Simulation summary

## (241̄) monoclinic lanthanum orthoniobate surface
r2SCAN results
γ_surf: 1.01 J m-2

## strontium niobium oxide Sr₆Nb₂O₁₁ in P1, (012)-oriented surface
r2SCAN results
γ_surf: 1.02 J m-2